Simulation summary

Calculations on NpBr4 (neptunium tetrabromide) [C2/m, No. 12] with r²SCAN+rVV10 yield an electron mass within layers of 4.0 m_e, an electron density of states mass of 5.0 m_e, an effective density of conduction states at 300 K of 2.8e+20 per cm³, a distance to the next conduction band of its spin of 0.00 eV, a distance to the conduction bottom of the other spin of 1.04 eV and a hole mass of 4.0 m_e.

Calculations on C4H10DyN3O12 [P-1, No. 2] with r²SCAN+rVV10 yield an electron mass within layers of 40 m_e, an electron density of states mass of 15 m_e, an effective density of conduction states at 300 K of 1.4e+21 per cm³, a distance to the next conduction band of 0.01 eV, a hole density of states mass of 25 m_e and an effective density of valence states at 300 K of 3.1e+21 per cm³.